First-principles data

SCAN+rVV10 predicts that Mg4N2HF [Imma] (remark: doubtful: the cell and its end members may not have kept one structure) has an energy of mixing from Mg2NF and Mg2NH in the Fd-3m structure of 3.629 meV/atom.